DFT results

Rb2Al2SeS3 (Pm) / N12-SX (remark: doubtful: it includes the strain energy of another functional's geometry) / enthalpy of mixing ΔH_mix from the Ama2 end members RbAlS2 and RbAlSe2: -1.963 meV atom⁻¹